Simulation summary

Calculations on orthorhombic FeCu3O3 [Pca21] with r2SCAN+U yield a bulk modulus of 91 GPa.
Calculations on Cr3TiTe6 [P-31m] with SCAN yield a formation energy of -0.5 eV/atom.